Computed values

BeSnF4 (P4/n, #85) by rev-vdW-DF2 -> theoretical smallest direct gap 4.20 eV
Li3DyS3 (P-31m), compare: mixture by DFT (LDA) (remark: 4f levels left out) -> volume in the local-density approximation 17.87 A^3/atom, formation energy in the local density approximation -1.678 eV per atom
Sr2Mn2O5 (Ama2, #40) by r²SCAN+U -> magnetic moment per atom 0.00 Bohr magnetons per atom
K2HgIBr3 (P21, #4) by r²SCAN+rVV10 -> volume 36.5 A^3/atom
BiSbS2Cl2 (Pmc21) by r²SCAN+D4 -> formation energy per atom -0.72 eV per atom
Ca2Os2Si2B (I4/mmm, #139) by DFT-r2SCAN -> magnetic moment per atom 0.00 Bohr magnetons per atom
Lu6MnTl2 (P-62m, #189) by DFT-r2SCAN -> site magnetic moment (max.) 3.70 μB, volume magnetization μ_0M 0.02 T, Fermi-level spin polarization magnitude 52 %, energy change from FM to the most stable non-FM ordering 91.8 meV per magnetic atom
Lu2CuTiO6 (P21/c, #14), element: Cu by PBEsol+U+V (U and V by linear response) -> highest PBEsol+U+V on-site magnetic moment 0.68 μB
ramsdellite MnO2 (Pnma, #62) by DFT-PBE -> magnetic moment per atom 0.00 Bohr magnetons per atom
SrMnO2 (Pmmn) by r²SCAN+U -> volume 14.2 A^3/atom
LaNiIn2 (Cmcm, #63) by DFT-r2SCAN -> volume 22.7 A^3/atom
CsZnSb2 (P4/nmm, #129) by r²SCAN+rVV10 -> formation energy per atom -0.34 eV per atom
Tl2AgAlF6 (Fm-3m, #225) by DFT-r2SCAN -> theoretical E_g 3.52 eV
Li2Cu2IrO6 (C2/m, #12) by DFT-r2SCAN -> theoretical E_g 0.39 eV
FeGeOsO6 (P312, #149) by r²SCAN+U -> theoretical density 7.45 g/cc
C14 MoBe2 by DFT-r2SCAN -> shear modulus G 163 GPa, Young's modulus (Y) 387 GPa